Simulation summary

formula & space group & theory & DOS within ~0.4 eV of E$_F$ [states/eV per atom] \\
\hline
Au$_3$PO$_4$ & No. 164 & PBEsol & 0.518 \\